Simulation summary

Task: estimate the LDA result for orthorhombic Sn2GeSi5 in No. 35.
Answer: lowest zone-center optical phonon frequency (negative if imaginary) 68.53 1/cm

Task: estimate the MACE-MPA-0 (machine-learned potential) result for tetragonal YZrN2 in No. 123.
Answer: lowest zone-center optical phonon frequency (negative if imaginary) 178.2 1/cm

Q: What does vdW-DF2 give for tetragonal LuSbO4 in No. 88?
A: The lowest zone-center optical phonon frequency (negative if imaginary) is 80.41 1/cm.

Task: estimate the HSE result for MnGa in Cmcm.
Answer: lowest zone-center optical phonon frequency (negative if imaginary) 71.89 1/cm

Task: estimate the MACE-MPA-0 (machine-learned potential) result for orthorhombic LaTaTe4 in No. 36.
Answer: lowest zone-center optical phonon frequency (negative if imaginary) 14.21 1/cm

Q: What does GGA-PBEsol give for tetragonal Ag3BiS4 in No. 121?
A: The lowest zone-center optical phonon frequency (negative if imaginary) is 42.18 1/cm.

Q: What does r²SCAN give for In6WO12 in R-3 (-1.2% uniaxial strain along [0001])?
A: The lowest zone-center optical phonon frequency (negative if imaginary) is 92.18 1/cm, the relative permittivity ε_r (electronic contribution, averaged over directions) is 4.811, the directionally averaged long-wavelength refractive index is 2.193 and the birefringence Δn (n_e − n_o) is -0.064.

Task: estimate the GGA-PBEsol result for rhombohedral BaHfAs2 in No. 166.
Answer: lowest zone-center optical phonon frequency (negative if imaginary) 83.77 1/cm

Task: estimate the rVV10 result for C2BrNO in P-1.
Answer: lowest zone-center optical phonon frequency (negative if imaginary) 39.14 1/cm

Task: estimate the PET-MAD-S 1.6+D3(BJ) (machine-learned potential) result for cubic HfPtSi in No. 216.
Answer: lowest zone-center optical phonon frequency (negative if imaginary) 188.1 1/cm, average κ_L at 300 K 32.35 W/m·K and mean κ_lat of the monoisotopic crystal at T = 300 K 33.67 W/m·K

Q: What does MACE-MPA-0 (machine-learned potential) give for orthorhombic LaZn2GaAl in No. 44?
A: The lowest zone-center optical phonon frequency (negative if imaginary) is 67.13 1/cm.

Q: What does r²SCAN give for rhombohedral MgSc2HfO6 in No. 148?
A: The lowest zone-center optical phonon frequency (negative if imaginary) is 133.9 1/cm, the relative permittivity ε_r (electronic contribution, averaged over directions) is 3.860, the directionally averaged long-wavelength refractive index is 1.965 and the birefringence Δn (n_e − n_o) is -0.314.

Q: What does GGA-PBEsol give for cubic CoPt3Si8 in No. 221?
A: The lowest zone-center optical phonon frequency (negative if imaginary) is 97.82 1/cm.

Q: What does r²SCAN give for tetragonal WCu2 in No. 139 (using the TaCu2 cell parameters)?
A: The lowest zone-center optical phonon frequency (negative if imaginary) is 133.4 1/cm.

Task: estimate the LDA result for tetragonal ZrTe in No. 129 (under biaxial strain of -1.2% in the (001) plane).
Answer: lowest zone-center optical phonon frequency (negative if imaginary) 73.05 1/cm

Task: estimate the r2SCAN+D3(BJ) result for trigonal V2ZrS5Te in No. 156 (using the V2MoS5Te cell parameters).
Answer: lowest zone-center optical phonon frequency (negative if imaginary) 22.56 1/cm

Q: What does PET-MAD-S 1.6 (machine-learned potential) give for Cu3PTe4 in P-43m?
A: The lowest zone-center optical phonon frequency (negative if imaginary) is 62.72 1/cm.

Task: estimate the GGA-PBEsol result for orthorhombic GeSi5C2 in No. 25 (+3.6% strain applied along the [100] axis) (remark: doubtful: it relaxed to a cell whose proportions differ from the given one's by over 8%).
Answer: lowest zone-center optical phonon frequency (negative if imaginary) 94.62 1/cm

Q: What does HSE06+D3(BJ) give for rhombohedral ThOHCl in No. 166?
A: The lowest zone-center optical phonon frequency (negative if imaginary) is 69.49 1/cm.

Task: estimate the HSE03 result for tetragonal Sc2AgIn in No. 123 (1 GPa).
Answer: lowest zone-center optical phonon frequency (negative if imaginary) 93.75 1/cm

Task: estimate the Stillinger-Weber (force field) result for wurtzite CdS in No. 186 (-2.25% strain applied along the [1-100] axis).
Answer: lowest zone-center optical phonon frequency (negative if imaginary) 96.15 1/cm

Task: estimate the PET-OMat-S (machine-learned potential) result for Fe2C in I4/mcm.
Answer: lowest zone-center optical phonon frequency (negative if imaginary) -30.62 1/cm

Q: What does PET-MAD-S 1.6 (machine-learned potential) give for orthorhombic SrCaMg4Al2Sn2 in No. 38?
A: The lowest zone-center optical phonon frequency (negative if imaginary) is 75.94 1/cm.

Q: What does GGA-PBEsol give for rhombohedral Ta2W3Ti2 in No. 166?
A: The lowest zone-center optical phonon frequency (negative if imaginary) is 98.26 1/cm, the ρ_ab (phonon-limited, 300 K) is 27.29 micro-ohm cm, the phonon-induced electrical resistivity in the c direction at 300 K is 28.34 micro-ohm cm, the EPC constant λ is 0.825 and the electron mean free path λ (300 K) is 2.945 nm.

Q: What does GGA-PBEsol give for tetragonal Al2BP2As in No. 119 (+1% strain applied along the [100] axis)?
A: The lowest zone-center optical phonon frequency (negative if imaginary) is 92.59 1/cm, the average κ_L at 300 K is 24.52 W/m·K, the phonon thermal conductivity κ_ph in the plane normal to c at 300 K is 28.98 W/m·K and the mean κ_lat of the monoisotopic crystal at T = 300 K is 24.65 W/m·K.

Task: estimate the r²SCAN result for Cd3STe2 in Imm2.
Answer: lowest zone-center optical phonon frequency (negative if imaginary) 36.48 1/cm

Q: What does GGA-PBEsol give for wurtzite InAs in P63mc (+0.8% uniaxial strain along [0001])?
A: The lowest zone-center optical phonon frequency (negative if imaginary) is 39.11 1/cm.

Q: What does GGA-PBEsol give for rhombohedral Mg2HgZn2Te5 in No. 160 (1 GPa)?
A: The lowest zone-center optical phonon frequency (negative if imaginary) is 15.22 1/cm.

Q: What does rVV10 give for Al4Se4BrClI2 in P1 (on the lattice of Al4Te4BrClI2)?
A: The lowest zone-center optical phonon frequency (negative if imaginary) is 22.86 1/cm.

Task: estimate the LDA result for orthorhombic InSnSb2 in No. 65.
Answer: lowest zone-center optical phonon frequency (negative if imaginary) 26.89 1/cm

Q: What does PET-OMat-S (machine-learned potential) give for hexagonal Ti6PdAs2 in No. 189?
A: The lowest zone-center optical phonon frequency (negative if imaginary) is 105.1 1/cm.

Task: estimate the GGA-PBEsol result for orthorhombic BaLaAgS3 in No. 63.
Answer: lowest zone-center optical phonon frequency (negative if imaginary) 49.08 1/cm, relative permittivity ε_r (electronic contribution, averaged over directions) 6.588 and directionally averaged long-wavelength refractive index 2.567